compound & space group & case & method & result \\
\hline
AgAlTe2 & R-3m & - & PBE & average DOS within approximately ±0.2 eV of the Fermi level 0.358 states/eV per atom; ⟨v$_F$⟩ 5.153 10⁵ m/s \\
ScTi6W & P-6m2 & - & PET-OMAD-S (machine-learned potential) & E$_f$ 0.11 eV per atom \\
rhombohedral hafnium niobium carbide (HfNb$_4$C$_5$) & R-3m & ε$_{biax}$ = -1.2% in the (0001) plane & PBE & strain energy per atom 6.256 meV atom⁻¹; half-trace of the in-plane stress tensor (compression negative) -7.219 GPa \\
trigonal In$_3$NAsSb & P3m1 & at 1 GPa & r2SCAN & volume per atom 25.4 Å³ per atom \\